First-principles data

Compound & Space group & Case & Theory & Result & experimental value \\
\hline
orthorhombic Ag$_{2}$GeTe$_{2}$Se & Cmc2$_{1}$ & point defect H$_\text{i}$ & r2SCAN+rVV10, against HSE06's band edges & distance of the deepest charge transition level from the closer band edge 0.27 eV; donor ionization energy ΔE$_{D}$ from the conduction band edge 0.33 eV; acceptor ionization energy 0.27 eV; formation energy of H_i⁺ at the VBM 1.07 eV & - \\
triclinic HfIn$_{12}$Zn$_{11}$Ag$_{12}$Se$_{36}$ & P1 & - & r2SCAN+rVV10 & incompressibility 52 GPa & - \\
trigonal Ca$_{3}$Ga$_{3}$Ge$_{2}$TaO$_{14}$ & P321 & (10$\bar{1}$0) surface & r2SCAN meta-GGA & E$_{surf}$ 1.0 J m-2 & - \\
UFeGa5 & P4/mmm, No. 123 & - & r2SCAN meta-GGA & incompressibility 94 GPa & - \\
monoclinic Sr$_{8}$Ba$_{7}$RbO$_{16}$ & C2/m & (10$\bar{1}$4) surface & r2SCAN meta-GGA & E$_{surf}$ 0.5 J m-2 & - \\
monoclinic V$_{8}$Ni$_{2}$O$_{15}$ & C2/c & - & r2SCAN+U & net magnetization 0.4 Bohr magnetons per atom & - \\
monoclinic HgPbAg$_{2}$Te$_{2}$Se$_{2}$ & C2 & - & HSE06+D3 & formation energy per atom -0.1 eV atom⁻¹ & - \\
orthorhombic Cd$_{3}$Mg$_{2}$Se$_{5}$ & Cmc2$_{1}$ & (100) surface & r2SCAN meta-GGA & E$_{surf}$ 0.3 J m-2 & - \\
Fe4Co & I4/mmm & - & r2SCAN meta-GGA & maximum local magnetic moment 2.90 Bohr magnetons; spontaneous magnetization 2.51 T; abs((N_↑ − N_↓)/(N_↑ + N_↓)) at E$_{F}$ 39 %; energy gain of the FM state over the most stable alternative spin configuration 151 meV per magnetic atom & - \\
triclinic Na$_{2}$Se$_{2}$O$_{7}$ & P$\bar{1}$ & - & r2SCAN+rVV10 & formation energy per atom -1.2 eV atom⁻¹ & Na2Se2O7 (phase not stated): formation enthalpy = -1319.2 kJ/mol (single crystal, 298.15 K, from enthalpy of dissolution in water, solution calorimetry) \\
monoclinic In$_{3}$Pt$_{4}$La$_{2}$ & C2/m & - & r2SCAN meta-GGA & atomic volume 24 Å³/atom & - \\
tetragonal HgAg$_{2}$SiSe$_{4}$ & I$\bar{4}$ & - & r2SCAN meta-GGA & calculated VBM–CBM gap 0.7 eV & - \\